DFT results

β-silicon nitride, C dopant on a Si site (CSi), lowest-energy configuration for each charge state by HSE (remark: not checked against measurements) -> Ω$_{rel}$ at q = 0 -11.4 Å³, biaxial strain coefficient of the formation energy, (001) plane, tensile strain positive, charge state q = 0 283 meV/%, minimum ∂E$_{form}$/∂ε over orientations, uniaxial tension along [100] with lateral relaxation, charge state 0 65 meV/%, strain derivative of the defect formation energy for uniaxial stress along [100] (tensile strain positive), charge state 0, maximum over defect orientations 95 meV/%
corundum (alumina), H-H pair ($\mathrm{H_{i}}$–$\mathrm{H_{i}}$), lowest-energy configuration for each charge state by HSE (remark: not checked against measurements) -> Ω$_{rel}$ at q = 0 4.7 Å³, biaxial strain coefficient of the formation energy, (001) plane, tensile strain positive, charge state q = 0 -147 meV/%, minimum ∂E$_{form}$/∂ε over orientations, uniaxial tension along [100] with lateral relaxation, charge state 0 -56 meV/%, strain derivative of the defect formation energy for uniaxial stress along [100] (tensile strain positive), charge state 0, maximum over defect orientations -46 meV/%
Ru (ruthenium) (space group P6$_3$/mmc), vanadium on a lattice site by r²SCAN -> defect relaxation volume (216-site supercell) -0.4 Å³, nearest defect atom–Ru distance 2.63 angstrom, Bader net charge of the vanadium atom forming the defect 1.17 e
beta-gallium oxide, vacancy-Li pair (VO–LiGa), lowest-energy configuration for each charge state by r²SCAN (remark: not checked against measurements) -> Ω$_{rel}$ at q = 0 1.3 Å³, biaxial strain coefficient of the formation energy, (001) plane, tensile strain positive, charge state q = 0 -16 meV/%, strain coefficient of the formation energy for uniaxial stress along [100], tension positive, charge state q = 0 34 meV/%
CaF$_2$ (calcium fluoride) (space group Fm-3m), Na dopant on a Ca site (NaCa), lowest-energy configuration for each charge state by HSE (remark: not checked against measurements) -> relaxation volume of the defect with charge +1, electron chemical potential at the VBM 6.6 Å³, charge-state +1 relaxation volume, Fermi level pinned to the conduction band edge 18.8 Å³
Cu (space group Fm-3m), Cr on Cu's site by GGA-PBEsol (remark: this method missed its lab check) -> relaxation volume 2.8 Å³, biaxial strain coefficient of the formation energy, (111) plane, tensile strain positive -38 meV/%, dE_f/dε (uniaxial stress ∥ [100], tensile ε > 0) -5 meV/%
Al (aluminum) (space group Fm-3m), Se substituting for Al at an intrinsic stacking fault (ISF) on (111) by r²SCAN (VASP) -> defect relaxation volume away from the fault, in the bulk-like region 6.0 Å³
cubic boron arsenide (space group F-43m), As-on-B antisite defect (AsB), lowest-energy configuration for each charge state by DD-r²SCAN (remark: not checked against measurements) -> relaxation volume of the defect with charge +1, electron chemical potential at the VBM 17.9 Å³, charge-state +1 relaxation volume, Fermi level pinned to the conduction band edge 16.8 Å³, dΔE_f/dε for (001) in-plane biaxial strain (positive in tension), q = +1, ε$_F$ = 0 at the VBM -249 meV/%, first derivative of the defect formation energy with respect to tensile strain, [110] uniaxial stress, q = +1, Fermi level pinned at the top of the valence band -122 meV/%
fcc iridium, Cu on a lattice site (CuIr) by r²SCAN (remark: the same calculation in PBEsol missed its lab check) -> relaxation volume -1.9 Å³, biaxial strain coefficient of the formation energy, (111) plane, tensile strain positive 66 meV/%, dE_f/dε (uniaxial stress ∥ [100], tensile ε > 0) 19 meV/%
zinc-blende Si$_{0.5}$Ge$_{0.5}$, Ta dopant on a Si site (TaSi), chemically ordered alloy, most stable configuration at every charge state by r²SCAN (remark: not checked against measurements) -> relaxation volume of the defect with charge +1, electron chemical potential at the VBM -2.1 Å³, charge-state +1 relaxation volume, Fermi level pinned to the conduction band edge -4.9 Å³, minimum dE_f/dε over defect orientations for biaxial tensile strain in the (001) plane, q = +1, E$_F$ at the VBM -31 meV/%, upper bound over defect orientations of the formation energy change per unit tensile biaxial strain in the (001) plane, charge +1, Fermi level at VBM 105 meV/%, rate of change of the formation energy with uniaxial-stress tensile strain along [110], q = +1, Fermi energy at the valence band edge, lowest value over orientations -66 meV/%, formation energy change per unit tensile strain under [110] uniaxial stress, highest value over orientations, q = +1, E$_F$ at the valence band maximum 89 meV/%
bixbyite In2O3 (space group Ia-3), interstitial Fe, in the lowest form on its migration path by GGA-PBEsol (remark: a rival form or path lies close; not checked against measurements) -> relaxation volume of the defect with charge +2, electron chemical potential at the VBM 12.1 Å³, charge-state +2 relaxation volume, Fermi level pinned to the conduction band edge 22.7 Å³
HfSi (space group Pnma), C on Si's site by r²SCAN -> defect relaxation volume (192-site supercell) -6.8 Å³, nearest defect atom–Hf distance 2.29 angstrom, Δr(C), displacement of the defect atom from the site centre 0.43 angstrom, Bader net charge of the carbon atom forming the defect -1.75 e
alpha-quartz silica, Sn dopant on a Si site (SnSi), lowest-energy configuration for each charge state by DD-r²SCAN (remark: not checked against measurements) -> Ω$_{rel}$ at q = 0 13.4 Å³, biaxial strain coefficient of the formation energy, (001) plane, tensile strain positive, charge state q = 0 -54 meV/%, minimum ∂E$_{form}$/∂ε over orientations, uniaxial tension along [100] with lateral relaxation, charge state 0 -41 meV/%, strain derivative of the defect formation energy for uniaxial stress along [100] (tensile strain positive), charge state 0, maximum over defect orientations 14 meV/%
Ta (tantalum) (space group Im-3m), Ru on a lattice site (RuTa) by r²SCAN -> defect relaxation volume (216-site supercell) -5.8 Å³, nearest defect atom–Ta distance 2.80 angstrom, Bader net charge of the ruthenium atom forming the defect -1.45 e
rutile tin dioxide, vacancy-N pair (VO–NO), lowest-energy structure on the migration pathway by GGA-PBEsol (remark: a rival form or path lies close; not checked against measurements) -> relaxation volume of the defect with charge +1, electron chemical potential at the VBM 2.8 Å³, charge-state +1 relaxation volume, Fermi level pinned to the conduction band edge 11.4 Å³
InGaZnO$_4$ (IGZO) (space group P2/m), Zr dopant on a Ga site (ZrGa), ordered cation sublattice, most stable configuration taken separately for each charge state by DD-r²SCAN (remark: not checked against measurements) -> relaxation volume of the defect with charge +1, electron chemical potential at the VBM 11.7 Å³, charge-state +1 relaxation volume, Fermi level pinned to the conduction band edge 15.4 Å³, dΔE_f/dε for (001) in-plane biaxial strain (positive in tension), q = +1, ε$_F$ = 0 at the VBM 33 meV/%, first derivative of the defect formation energy with respect to tensile strain, [100] uniaxial stress, q = +1, Fermi level pinned at the top of the valence band 12 meV/%